When Cu at the Σ3 (111)[1-10] symmetric tilt grain boundary in bcc W (most stable interstitial site, one solute atom per 0.70 nm²) is calculated with r2SCAN (remark: this method missed its lab check), the ΔE_seg (bulk W substitutional reference, negative = exothermic segregation) is -1.49 eV.